Relaxed structures from a DFT study of one He atom in amorphous Y2Si2O7

They can include metastable forms, forms that only their symmetry keeps from distorting, and reference structures, such as a clean host or a free molecule. Many lattices were held, and may come from another functional. Learned potentials proposed many of the starting structures, and made any amorphous part.

A cell of the film with one added He (1 He, 70 O, 20 Si and 20 Y atoms), relaxed in r2SCAN+rVV10:
111
Lattice="11.1289 -0.1791 0.0739 -0.1828 11.2254 0.2888 0.0682 0.2867 11.6338" pbc="T T T"
Si 10.938 10.014 0.609
O 3.461 1.235 0.748
O 5.011 6.877 0.82
O 6.144 3.516 0.942
Si 7.656 4.047 0.967
O 0.535 7.318 1.033
O 1.305 10.455 1.034
O 8.577 2.794 1.532
O 7.432 8.457 1.598
O 7.944 5.404 1.738
O 3.282 8.728 1.69
Y 9.358 7.092 1.85
Y 5.367 1.51 1.866
O 10.142 9.386 1.901
O 10.818 1.784 1.98
O 3.601 3.822 2.074
Si 4.187 7.465 2.06
O 5.668 10.517 2.14
Y 1.935 2.034 2.28
Si 6.427 9.206 2.609
O 1.148 4.403 2.693
Si 9.48 2.195 2.757
O 3.236 6.368 2.767
Y 1.382 8.776 2.878
Si 2.695 4.823 2.988
O 5.367 7.989 3.137
O 3.803 1.218 3.32
O 8.73 0.887 3.374
O 10.895 7.108 3.527
O 0.719 10.923 3.732
Y 9.647 10.263 3.897
O 9.625 3.163 4.048
O 7.273 9.478 4.028
O 8.437 6.888 4.167
O 1.192 2.143 4.452
O 2.704 4.61 4.601
O 6.33 1.977 4.713
O 2.463 8.612 4.715
Si 1.026 0.583 4.838
Y 0.392 4.222 4.847
Y 6.291 6.638 4.791
Si 9.914 7.111 4.821
O 5.841 4.66 5.195
Y 4.296 0.842 5.353
O 10.038 8.643 5.397
O 10.646 0.189 5.537
Y 8.733 1.689 5.55
Si 6.934 9.747 5.612
Si 6.11 3.19 5.79
O 10.388 5.927 5.829
O 4.387 7.072 5.825
O 5.487 10.3 5.928
Si 3.042 8.026 6.094
O 2.027 11.28 6.059
O 8.093 10.672 6.193
O 7.024 8.239 6.346
O 4.726 2.854 6.633
Y 3.439 5.082 6.578
O 7.464 3.06 6.71
O 2.033 6.888 6.743
O 10.186 2.831 6.893
O 1.182 4.416 7.158
O 3.341 9.085 7.3
Y 9.9 9.831 7.366
O 4.247 0.418 7.627
O 1.328 1.78 7.725
Y 0.114 6.639 7.721
Si 0.424 3.075 7.791
O 7.052 6.046 7.796
Si 7.616 7.576 7.804
O 9.195 7.766 7.797
Y 5.15 9.789 8.184
O 0.535 9.125 8.323
Y 2.063 11.106 8.294
O 4.512 5.319 8.399
Y 8.671 3.47 8.61
O 6.549 0.394 8.785
Y 5.019 2.11 8.868
Si 6.012 5.306 8.908
O 6.872 8.45 8.924
O 9.565 11.126 9.005
O 6.529 3.778 9.079
O 9.621 5.503 9.093
O 10.926 3.19 9.328
He 3.928 7.554 9.711
O 3.005 1.024 9.931
Si 0.931 8.867 9.893
O 0.884 7.229 10.028
Si 9.229 0.364 10.14
O 2.351 9.581 10.129
O 8.759 1.904 10.192
O 3.911 3.359 10.437
O 6.123 6.038 10.352
Si 6.329 11.16 10.632
Si 9.444 5.739 10.668
O 5.364 9.799 10.684
O 10.924 9.327 10.935
Si 2.912 2.233 11.013
O 7.833 10.639 11.046
O 8.49 4.452 11.096
O 5.737 1.072 11.157
O 8.908 7.156 11.187
Y 6.779 7.985 11.173
O 10.41 0.403 11.335
Y 10.527 2.82 11.467
O 10.819 5.29 11.524
O 1.523 2.764 11.591
O 2.432 5.826 11.649
Si 1.023 6.51 11.579
Y 4.446 5.084 11.73
Y 3.47 10.617 11.8

A cell of the film with one added He (1 He, 70 O, 20 Si and 20 Y atoms), relaxed in r2SCAN+rVV10:
111
Lattice="11.1289 -0.1791 0.0739 -0.1828 11.2254 0.2888 0.0682 0.2867 11.6338" pbc="T T T"
Si -0.137 10.23 0.533
O 3.533 1.275 0.791
O 5.021 6.873 0.791
He 7.958 0.515 1.032
O 6.166 3.509 0.972
Si 7.657 4.094 0.968
O 0.538 7.312 1.04
O 1.346 10.523 1.065
O 8.643 2.913 1.569
O 7.406 8.552 1.58
O 7.888 5.488 1.695
O 3.241 8.666 1.656
Y 9.354 7.14 1.837
O 10.179 9.415 1.895
O 10.777 1.73 2
Si 4.183 7.433 2.035
O 3.692 3.708 2.139
O 5.545 10.551 2.132
Y 5.285 1.64 2.16
Y 1.877 1.931 2.294
Si 6.364 9.263 2.591
O 1.214 4.335 2.689
Si 9.48 2.237 2.793
O 3.335 6.266 2.76
Y 1.359 8.795 2.857
Si 2.763 4.735 3.005
O 5.35 8.002 3.105
O 8.697 0.952 3.426
O 3.654 1.117 3.416
O 10.897 7.078 3.511
O 0.7 10.952 3.75
Y 9.616 10.302 3.886
O 7.21 9.537 4.016
O 9.662 3.192 4.085
O 8.432 6.925 4.143
O 6.116 2.046 4.544
O 1.167 2.151 4.495
O 2.737 4.567 4.621
Y 6.276 6.643 4.743
O 2.477 8.62 4.655
Y 0.429 4.257 4.847
Si 9.914 7.118 4.804
Si 1.007 0.59 4.868
O 5.803 4.681 5.237
Y 4.215 0.807 5.448
O 10.062 8.661 5.354
O 10.625 0.194 5.551
Y 8.816 1.68 5.597
Si 6.914 9.758 5.621
Si 6.048 3.171 5.74
O 10.37 5.942 5.828
O 4.384 7.076 5.783
Si 3.031 8.021 6.037
O 5.485 10.328 5.982
O 1.948 11.257 6.141
O 8.111 10.654 6.177
O 7.011 8.227 6.315
O 4.707 2.821 6.646
O 7.419 2.978 6.632
Y 3.461 5.097 6.585
O 2.014 6.878 6.656
O 10.196 2.846 6.937
O 1.167 4.476 7.179
O 3.307 9.065 7.251
Y 9.928 9.797 7.351
O 4.184 0.38 7.695
Y 0.133 6.648 7.716
O 1.404 1.879 7.763
Si 0.443 3.129 7.829
O 7.078 6.02 7.789
Si 7.606 7.563 7.773
O 9.185 7.768 7.765
Y 5.072 9.72 8.212
O 4.507 5.424 8.41
O 0.558 9.09 8.353
Y 1.993 11.153 8.388
Y 8.653 3.498 8.595
O 6.577 0.316 8.66
Y 5.025 2.057 8.903
Si 6.008 5.315 8.9
O 6.847 8.41 8.901
O 6.499 3.772 9.025
O 9.711 11.162 8.966
O 9.634 5.518 9.089
O 10.933 3.23 9.36
Si 1.015 8.839 9.913
O 2.983 1.008 10.007
Si 9.29 0.369 10.08
O 8.78 1.899 10.14
O 0.939 7.203 10.052
O 2.444 9.547 10.132
O 3.9 3.365 10.433
O 6.151 6.001 10.364
Si 6.375 11.121 10.516
Si 9.464 5.748 10.666
O 5.409 9.763 10.663
O 11.024 9.346 10.948
O 7.889 10.612 10.916
O 5.737 1.037 10.993
Si 2.932 2.239 11.064
O 8.489 4.47 11.089
O 8.945 7.176 11.177
Y 6.793 7.966 11.166
O 10.436 0.414 11.311
Y 10.533 2.828 11.481
O 10.828 5.285 11.534
O 1.528 2.747 11.642
Si 1.044 6.491 11.607
Y 4.472 5.061 11.744
O 2.444 5.785 11.717
Y 3.591 10.654 11.86

A cell of the film with one added He (1 He, 70 O, 20 Si and 20 Y atoms), relaxed in r2SCAN+rVV10:
111
Lattice="11.1289 -0.1791 0.0739 -0.1828 11.2254 0.2888 0.0682 0.2867 11.6338" pbc="T T T"
Si 10.946 10.024 0.607
O 3.464 1.241 0.745
O 5.024 6.882 0.829
O 6.157 3.512 0.931
Si 7.663 4.056 0.956
O 0.526 7.334 1.047
O 1.311 10.471 1.035
O 8.599 2.816 1.521
O 7.438 8.465 1.607
O 7.934 5.418 1.724
O 3.278 8.725 1.695
Y 5.362 1.517 1.872
Y 9.357 7.101 1.857
O 10.149 9.395 1.899
O 10.821 1.777 1.976
O 3.627 3.809 2.077
Si 4.192 7.467 2.065
O 5.671 10.524 2.144
Y 1.935 2.029 2.278
Si 6.43 9.214 2.615
O 1.169 4.395 2.682
Si 9.485 2.2 2.75
O 3.262 6.358 2.778
Y 1.376 8.781 2.884
Si 2.716 4.814 2.983
O 5.369 8 3.142
O 3.8 1.205 3.322
O 8.717 0.898 3.361
O 10.896 7.1 3.533
O 0.722 10.929 3.73
Y 9.645 10.277 3.891
O 9.63 3.164 4.043
O 7.278 9.482 4.034
O 8.436 6.885 4.172
O 1.2 2.147 4.452
O 2.718 4.602 4.595
O 6.312 1.984 4.717
O 2.448 8.604 4.723
Si 1.026 0.588 4.837
Y 0.401 4.228 4.835
Y 6.288 6.639 4.792
Si 9.914 7.115 4.826
O 5.827 4.665 5.22
Y 4.295 0.83 5.354
O 10.037 8.652 5.388
O 10.64 0.201 5.522
Y 8.718 1.694 5.544
Si 6.939 9.744 5.619
Si 6.094 3.19 5.803
O 10.389 5.934 5.837
O 4.386 7.069 5.814
O 5.489 10.291 5.934
Si 3.038 8.012 6.095
O 2.024 11.276 6.06
O 8.096 10.674 6.198
O 7.028 8.235 6.352
O 4.711 2.853 6.648
Y 3.448 5.069 6.571
O 7.446 3.051 6.722
O 2.036 6.866 6.744
O 10.147 2.822 6.895
O 1.181 4.355 7.101
O 3.339 9.07 7.303
Y 9.92 9.845 7.362
O 4.255 0.406 7.628
O 1.254 1.718 7.729
Y 0.116 6.648 7.723
Si 0.398 3.047 7.771
O 7.084 6.045 7.813
Si 7.633 7.58 7.809
O 9.211 7.78 7.793
Y 5.149 9.768 8.191
O 0.55 9.117 8.329
Y 2.072 11.092 8.296
O 4.517 5.397 8.388
Y 8.661 3.49 8.611
O 6.55 0.372 8.791
Y 5.034 2.092 8.878
Si 6.01 5.328 8.91
O 6.885 8.45 8.931
O 9.538 11.103 9.011
O 6.507 3.792 9.076
O 9.644 5.517 9.097
O 10.921 3.197 9.312
He 2.047 4.956 9.385
O 3.008 1.028 9.928
Si 0.954 8.86 9.899
O 0.895 7.227 10.048
Si 9.22 0.365 10.142
O 2.386 9.558 10.128
O 8.756 1.908 10.183
O 3.921 3.364 10.434
O 6.123 6.047 10.36
Si 6.327 11.146 10.639
Si 9.465 5.75 10.672
O 5.367 9.783 10.695
O 10.953 9.341 10.932
Si 2.92 2.238 11.01
O 8.499 4.465 11.084
O 7.831 10.644 11.069
O 5.726 1.062 11.152
O 8.928 7.166 11.192
Y 6.79 7.984 11.183
O 10.41 0.408 11.329
Y 10.534 2.822 11.456
O 10.834 5.292 11.536
O 1.53 2.776 11.582
Si 1.031 6.522 11.607
Y 4.458 5.09 11.736
O 2.449 5.857 11.712
Y 3.477 10.616 11.806

A cell of the film with one added He (1 He, 70 O, 20 Si and 20 Y atoms), relaxed in r2SCAN+rVV10:
111
Lattice="11.1289 -0.1791 0.0739 -0.1828 11.2254 0.2888 0.0682 0.2867 11.6338" pbc="T T T"
Si 10.947 10.013 0.602
O 3.468 1.239 0.743
O 5.006 6.878 0.827
O 6.154 3.514 0.928
Si 7.672 4.032 0.942
O 0.539 7.315 1.028
O 1.312 10.457 1.028
O 8.588 2.776 1.511
O 7.439 8.446 1.61
O 7.992 5.381 1.71
O 3.291 8.747 1.698
Y 9.367 7.085 1.845
Y 5.376 1.5 1.853
O 10.151 9.385 1.894
O 10.825 1.776 1.983
O 3.597 3.843 2.065
Si 4.185 7.475 2.065
O 5.689 10.517 2.142
Y 1.946 2.045 2.279
Si 6.434 9.2 2.619
O 1.143 4.408 2.695
Si 9.484 2.194 2.752
O 3.208 6.391 2.762
He 5.734 5.238 2.899
Y 1.382 8.774 2.873
Si 2.688 4.839 2.983
O 5.367 7.991 3.146
O 3.818 1.226 3.316
O 8.724 0.892 3.372
O 10.89 7.109 3.525
O 0.726 10.925 3.728
Y 9.654 10.271 3.887
O 9.628 3.166 4.039
O 7.282 9.475 4.036
O 8.429 6.872 4.174
O 1.204 2.148 4.449
O 2.714 4.623 4.596
O 6.319 2.022 4.725
O 2.448 8.622 4.717
Si 1.033 0.587 4.832
Y 6.29 6.651 4.831
Si 9.909 7.111 4.819
Y 0.398 4.225 4.85
O 5.825 4.695 5.347
Y 4.299 0.849 5.353
O 10.025 8.648 5.387
O 10.651 0.196 5.528
Y 8.736 1.699 5.55
Si 6.941 9.759 5.617
Si 6.101 3.193 5.846
O 10.392 5.931 5.828
O 4.384 7.093 5.818
O 5.492 10.31 5.924
Si 3.031 8.03 6.091
O 2.034 11.286 6.055
O 8.099 10.687 6.196
O 7.026 8.258 6.367
Y 3.46 5.087 6.581
O 4.71 2.838 6.67
O 2.033 6.881 6.731
O 7.459 3.023 6.752
O 10.182 2.84 6.891
O 1.191 4.405 7.158
O 3.333 9.085 7.301
Y 9.914 9.838 7.358
O 4.255 0.404 7.634
O 1.307 1.762 7.723
Y 0.122 6.635 7.719
Si 0.421 3.069 7.789
O 7.066 6.061 7.81
Si 7.632 7.589 7.819
O 9.211 7.776 7.798
Y 5.15 9.771 8.18
O 0.549 9.128 8.318
Y 2.068 11.1 8.29
O 4.502 5.41 8.415
Y 8.662 3.473 8.625
O 6.558 0.37 8.785
Y 5.032 2.086 8.883
Si 6.005 5.336 8.911
O 6.889 8.461 8.941
O 9.56 11.113 9.006
O 6.5 3.799 9.069
O 9.631 5.504 9.085
O 10.923 3.183 9.327
O 2.999 1.018 9.931
Si 0.947 8.859 9.885
O 0.878 7.223 10.021
Si 9.227 0.355 10.139
O 2.38 9.551 10.121
O 8.752 1.894 10.191
O 3.909 3.355 10.425
O 6.131 6.049 10.364
Si 6.333 11.141 10.63
Si 9.451 5.738 10.66
O 5.365 9.785 10.689
O 10.946 9.33 10.926
Si 2.912 2.231 11.009
O 5.736 1.059 11.145
O 8.496 4.44 11.067
O 7.836 10.628 11.056
O 8.916 7.155 11.179
Y 6.785 7.986 11.185
O 10.412 0.4 11.33
Y 10.532 2.811 11.463
O 10.821 5.284 11.521
O 1.526 2.765 11.591
O 2.432 5.824 11.637
Si 1.022 6.507 11.572
Y 4.442 5.091 11.708
Y 3.472 10.612 11.792

A cell of the film with one added He (1 He, 70 O, 20 Si and 20 Y atoms), relaxed in r2SCAN+rVV10:
111
Lattice="11.1289 -0.1791 0.0739 -0.1828 11.2254 0.2888 0.0682 0.2867 11.6338" pbc="T T T"
Si 10.886 10.043 0.611
O 3.424 1.297 0.685
O 4.988 6.885 0.847
O 6.148 3.518 0.899
Si 7.668 4.031 0.922
O 1.258 10.495 1.008
O 0.503 7.312 1.053
O 8.587 2.759 1.442
O 7.408 8.423 1.627
O 7.976 5.366 1.723
O 3.283 8.797 1.702
Y 5.37 1.512 1.807
O 10.85 1.789 1.877
Y 9.335 7.083 1.865
O 10.097 9.389 1.887
O 3.596 3.921 2.058
Si 4.161 7.51 2.064
Y 1.945 2.14 2.199
O 5.692 10.535 2.153
Si 6.418 9.208 2.623
Si 9.508 2.165 2.66
O 1.127 4.427 2.666
O 3.133 6.468 2.753
Y 1.374 8.729 2.902
Si 2.657 4.9 2.964
O 5.333 8.013 3.161
O 8.749 0.855 3.267
O 3.804 1.256 3.253
O 10.838 7.129 3.548
O 0.722 10.825 3.707
Y 9.633 10.213 3.905
O 9.646 3.137 3.95
O 7.272 9.457 4.041
O 1.21 2.115 4.332
O 8.406 6.877 4.259
O 2.677 4.68 4.57
Si 1.032 0.564 4.745
O 6.33 2.011 4.652
O 2.327 8.517 4.816
Y 0.409 4.157 4.855
Y 6.249 6.68 4.853
Si 9.901 7.104 4.875
O 5.803 4.682 5.152
Y 4.291 0.876 5.289
O 10.623 0.236 5.396
Y 8.68 1.718 5.421
O 10.05 8.629 5.479
Si 6.932 9.787 5.61
Si 6.104 3.22 5.737
O 10.413 5.917 5.875
O 4.333 7.038 5.852
O 5.477 10.345 5.886
O 2.031 11.326 6.015
Si 2.972 7.933 6.168
O 8.1 10.715 6.159
O 6.967 8.315 6.409
O 4.733 2.857 6.592
O 7.459 3.1 6.645
Y 3.422 4.963 6.576
O 10.128 2.798 6.789
O 1.994 6.772 6.861
O 1.439 3.759 6.959
O 3.309 9.041 7.336
Y 9.977 10.039 7.375
O 4.269 0.438 7.568
Si 0.351 2.759 7.686
O 0.708 1.192 7.762
O 7.098 6.109 7.81
Y -0.003 6.886 7.751
Si 7.612 7.663 7.848
O 9.175 7.928 7.851
Y 5.169 9.794 8.135
Y 2.117 11.012 8.25
O 4.546 5.36 8.342
O 0.526 9.144 8.343
Y 8.696 3.518 8.523
O 6.508 0.355 8.825
Y 5.061 2.113 8.842
Si 6.029 5.341 8.886
O 6.553 3.81 9.028
O 6.82 8.471 8.981
O 9.658 5.545 9.075
O 9.235 10.943 9.07
O 10.947 3.135 9.192
He 1.943 5.028 9.205
O 2.972 1.091 9.832
Si 0.904 8.896 9.927
O 0.844 7.264 10.048
O 8.738 1.931 10.113
O 2.335 9.588 10.14
Si 9.101 0.362 10.179
O 6.103 6.054 10.345
O 3.94 3.397 10.374
Si 9.446 5.76 10.655
O 5.292 9.784 10.723
Si 6.241 11.141 10.675
Si 2.909 2.289 10.932
O 10.889 9.345 10.945
O 8.487 4.468 11.043
O 5.64 1.086 11.141
O 8.894 7.164 11.188
Y 6.748 7.991 11.197
O 7.722 10.714 11.214
O 10.343 0.415 11.31
Y 10.529 2.819 11.363
O 1.528 2.859 11.49
O 10.82 5.286 11.5
O 2.433 5.876 11.648
Si 1.006 6.524 11.586
Y 4.441 5.11 11.709
Y 3.398 10.659 11.792

A cell of the film with one added He (1 He, 70 O, 20 Si and 20 Y atoms), relaxed in r2SCAN+rVV10:
111
Lattice="11.1289 -0.1791 0.0739 -0.1828 11.2254 0.2888 0.0682 0.2867 11.6338" pbc="T T T"
Si -0.154 10.202 0.536
O 3.487 1.243 0.76
O 5.037 6.871 0.843
O 6.17 3.513 0.961
Si 7.677 4.057 0.981
O 0.562 7.324 1.034
O 1.338 10.468 1.045
O 8.615 2.816 1.548
O 7.455 8.463 1.615
O 7.959 5.417 1.75
O 3.314 8.729 1.707
Y 5.381 1.509 1.899
Y 9.386 7.105 1.855
O 10.168 9.4 1.896
O 10.828 1.763 2.008
O 3.626 3.812 2.095
Si 4.213 7.461 2.08
O 5.683 10.514 2.161
Y 1.951 2.02 2.295
Si 6.448 9.206 2.63
O 1.169 4.396 2.705
Si 9.494 2.2 2.781
O 3.259 6.362 2.779
Y 1.414 8.796 2.89
Si 2.716 4.817 3.001
O 5.395 7.983 3.159
O 3.805 1.187 3.333
O 8.721 0.899 3.39
O 10.93 7.144 3.516
O 0.741 10.936 3.744
Y 9.665 10.282 3.886
O 7.297 9.486 4.045
O 9.645 3.16 4.075
O 8.482 6.916 4.172
O 1.226 2.148 4.475
O 2.723 4.614 4.615
O 6.3 1.982 4.714
O 2.494 8.615 4.725
Y 6.324 6.62 4.807
Si 9.965 7.146 4.819
Si 1.038 0.59 4.855
Y 0.422 4.223 4.863
O 5.843 4.651 5.275
Y 4.296 0.807 5.365
O 10.078 8.678 5.394
O 10.65 0.209 5.537
Y 8.737 1.677 5.577
Si 6.957 9.738 5.631
He 8.344 4.915 5.709
Si 6.084 3.157 5.83
O 10.478 5.971 5.816
O 4.42 7.067 5.817
O 5.509 10.289 5.947
Si 3.074 8.017 6.099
O 2.024 11.267 6.085
O 8.111 10.664 6.223
O 7.05 8.226 6.357
Y 3.474 5.075 6.591
O 4.689 2.838 6.659
O 2.07 6.877 6.75
O 7.41 2.949 6.782
O 10.17 2.851 6.916
O 1.195 4.401 7.176
O 3.371 9.073 7.308
Y 9.939 9.836 7.372
O 4.265 0.404 7.646
O 1.295 1.756 7.738
Y 0.154 6.634 7.733
Si 0.417 3.069 7.809
O 7.088 6.047 7.827
Si 7.651 7.578 7.818
O 9.231 7.768 7.791
Y 5.167 9.774 8.208
O 0.576 9.125 8.336
Y 2.079 11.107 8.318
O 4.522 5.399 8.42
Y 8.662 3.465 8.644
O 6.569 0.379 8.807
Y 5.047 2.092 8.887
Si 6.019 5.333 8.93
O 6.912 8.454 8.94
O 9.572 11.126 9.012
O 6.514 3.798 9.1
O 9.645 5.502 9.1
O 10.927 3.184 9.349
O 3.02 1.021 9.948
Si 0.983 8.855 9.902
O 0.912 7.219 10.035
O 2.414 9.551 10.137
Si 9.248 0.363 10.15
O 8.765 1.9 10.217
O 3.927 3.359 10.441
O 6.142 6.046 10.381
Si 9.469 5.742 10.675
O 5.393 9.785 10.707
Si 6.354 11.148 10.652
O 10.981 9.338 10.935
Si 2.931 2.235 11.027
O 8.505 4.459 11.105
O 7.86 10.635 11.068
O 5.752 1.057 11.174
O 8.937 7.16 11.195
Y 6.803 7.983 11.195
O 10.442 0.407 11.332
Y 10.545 2.819 11.488
O 10.84 5.289 11.536
O 1.54 2.761 11.609
Si 1.047 6.507 11.59
Y 4.466 5.082 11.744
O 2.453 5.816 11.666
Y 3.507 10.617 11.817

A cell of the film with one added He (1 He, 70 O, 20 Si and 20 Y atoms), relaxed in r2SCAN+rVV10:
111
Lattice="11.2853 0.0111 -0.2338 0.0026 11.2191 -0.3618 -0.2313 -0.3634 11.5603" pbc="T T T"
O 8.752 10.006 -0.122
O 2.84 10.124 -0.124
Y 9.178 2.869 0.001
O 11.205 9.223 0.018
Y 7.18 0.129 0.087
Y 8.401 6.37 0.177
Si 4.461 2.508 0.506
Y 1.54 3.048 0.733
O 5.347 1.189 1.039
O 10.428 6.099 1.056
O 8.265 4.393 1.296
Y 5.811 7.96 1.338
Si 2.3 10.77 1.268
O 1.367 0.86 1.432
O 8.484 1.367 1.458
O 10.792 3.329 1.521
Y 0.99 7.48 1.52
O 6.028 10.171 1.479
Y 10.51 0.119 1.627
O 6.361 5.937 1.74
O 3.752 7.238 1.699
O 8.149 7.979 1.728
O 3.593 2.97 1.795
Si 10.984 4.867 1.982
O 1.321 5.095 2.067
O 1.439 9.727 2.203
Si 5.139 0.18 2.372
Si 7.113 4.692 2.404
O 3.574 -0.081 2.611
O 8.891 10.502 2.591
Si 8.853 8.928 2.842
O 6.327 3.392 2.927
O 10.432 8.386 3.041
Si 3.586 6.8 3.228
O 10.99 1.111 3.574
O 10.673 5.174 3.555
O 2.051 7.302 3.608
O 5.667 0.833 3.749
Y 7.983 1.242 3.661
Y 4.331 3.232 3.829
O 7.841 5.247 3.838
O 3.621 5.28 3.824
O 4.746 7.598 4.11
O 1.843 2.953 4.298
O 8.105 8.531 4.254
Y 1.105 9.304 4.353
Y 1.448 5.273 4.623
Y 9.501 6.788 4.551
Si 0.88 1.707 4.713
O 3.139 9.389 5.081
O 8.401 2.955 5.153
O 1.835 0.472 5.292
Si 7.807 4.451 5.294
O 8.363 0.162 5.543
Si 4.318 8.364 5.496
O 0.322 7.315 5.572
O 6.253 4.346 5.778
Y 4.109 0.121 5.902
O 4.742 2.28 5.936
O 5.483 9.397 5.976
O 0.061 2.132 6.18
O 8.647 5.462 6.253
Y 7.687 9.576 6.273
O 9.467 8.117 6.503
O 0.333 9.711 6.477
O 0.881 4.703 6.573
O 3.726 7.287 6.584
Si 11.118 8.232 6.605
Y 8.881 1.645 6.93
Si 5.568 3.337 6.873
Si 0.507 3.352 7.267
Y 1.132 0.437 7.559
O 6.823 2.577 7.723
O 3.195 0.045 7.794
O 10.327 3.46 7.858
O 4.654 4.108 7.888
O 7.329 0.126 7.989
O 1.626 2.627 8.182
Y 9.162 6.647 8.211
Si 3.562 7.288 8.224
O 10.291 0.696 8.309
O 0.095 7.615 8.292
O 7.431 8.087 8.377
O 2.928 8.694 8.735
Si 6.613 1.298 8.838
O 2.644 6.052 8.793
O 5.04 7.185 8.825
O 5.062 1.191 9.184
O 10.098 9.633 9.302
Y 3.603 3.096 9.411
Si 10.412 4.058 9.411
O 0.148 5.288 9.429
Si 6.207 8.114 9.47
Y 3.663 10.746 9.511
O 1.02 -0.295 9.741
Si 10.681 -0.015 9.693
O 8.947 4.63 9.818
He 6.37 4.914 9.768
O 5.685 9.643 9.834
Si 1.658 5.583 10.023
Y 1.115 8.717 9.958
O 7.475 1.475 10.203
O 9.315 7.301 10.289
O 10.924 2.995 10.463
O 2.197 4.238 10.71
Si 9.616 8.822 10.67
O 6.512 7.36 10.895
O 1.486 6.824 11.037
O 10.189 0.593 11.085
O 3.065 1.498 11.052
O 5.01 3.203 11.2

A cell of the film with one added He (1 He, 70 O, 20 Si and 20 Y atoms), relaxed in r2SCAN+rVV10:
111
Lattice="11.2853 0.0111 -0.2338 0.0026 11.2191 -0.3618 -0.2313 -0.3634 11.5603" pbc="T T T"
O 8.742 10.001 -0.129
O 2.839 10.125 -0.12
Y 9.173 2.864 0.006
O 11.198 9.226 0.022
Y 7.174 0.126 0.09
Y 8.396 6.363 0.173
Si 4.468 2.517 0.512
Y 1.542 3.051 0.732
O 5.346 1.192 1.046
O 10.422 6.09 1.057
O 8.256 4.39 1.293
Y 5.805 7.957 1.329
Si 2.296 10.773 1.27
O 1.367 0.865 1.43
O 8.482 1.361 1.462
O 10.79 3.323 1.527
Y 0.977 7.479 1.521
O 6.023 10.172 1.49
Y 10.512 0.12 1.63
O 3.748 7.238 1.696
O 8.141 7.982 1.713
O 3.596 2.979 1.799
O 6.359 5.941 1.758
Si 10.985 4.861 1.984
O 1.32 5.093 2.064
O 1.43 9.733 2.202
Si 5.133 0.183 2.379
Si 7.112 4.69 2.409
O 3.568 -0.08 2.615
O 8.895 10.495 2.591
Si 8.848 8.92 2.836
O 6.324 3.39 2.928
O 10.427 8.374 3.031
Si 3.579 6.805 3.225
O 10.994 1.102 3.582
O 10.676 5.172 3.557
O 2.043 7.305 3.603
Y 7.977 1.23 3.661
O 5.655 0.838 3.758
Y 4.332 3.237 3.837
O 7.851 5.237 3.84
O 3.62 5.287 3.83
O 4.728 7.613 4.109
O 8.1 8.52 4.246
O 1.839 2.958 4.3
Y 1.09 9.312 4.35
Y 1.447 5.277 4.628
Y 9.502 6.784 4.552
Si 0.88 1.71 4.718
O 8.428 2.935 5.14
O 3.121 9.406 5.072
O 1.836 0.48 5.3
Si 7.833 4.43 5.289
O 8.35 0.149 5.542
Si 4.294 8.379 5.492
O 0.319 7.322 5.571
O 6.279 4.313 5.769
Y 4.104 0.131 5.906
O 4.723 2.293 5.959
O 5.461 9.409 5.974
O 0.061 2.133 6.186
He 6.385 6.848 6.178
O 8.673 5.439 6.251
Y 7.672 9.566 6.269
O 9.459 8.113 6.503
O 0.319 9.719 6.476
O 0.883 4.705 6.578
O 3.689 7.301 6.575
Si 11.111 8.237 6.605
Y 8.892 1.63 6.925
Si 5.588 3.331 6.883
Si 0.511 3.353 7.273
Y 1.135 0.439 7.565
O 6.841 2.551 7.713
O 3.195 0.039 7.801
O 10.329 3.455 7.862
O 4.716 4.124 7.919
O 7.337 0.103 8
O 1.637 2.631 8.182
Y 9.164 6.646 8.214
Si 3.552 7.293 8.217
O 10.296 0.698 8.314
O 0.093 7.62 8.291
O 7.44 8.093 8.39
O 2.924 8.694 8.745
Si 6.622 1.282 8.839
O 2.643 6.052 8.793
O 5.043 7.193 8.786
O 5.069 1.189 9.182
O 10.1 9.633 9.305
Y 3.623 3.112 9.417
Si 10.399 4.061 9.411
O 0.137 5.29 9.431
Si 6.204 8.104 9.467
Y 3.663 10.748 9.516
O 1.022 -0.294 9.747
Si 10.682 -0.015 9.698
O 8.928 4.633 9.808
O 5.678 9.627 9.853
Si 1.651 5.583 10.022
Y 1.111 8.719 9.963
O 7.478 1.466 10.207
O 9.318 7.297 10.293
O 10.912 3.005 10.471
O 2.195 4.239 10.706
Si 9.612 8.82 10.67
O 6.494 7.318 10.879
O 1.479 6.824 11.038
O 10.19 0.593 11.089
O 3.075 1.509 11.053
O 5.022 3.211 11.206
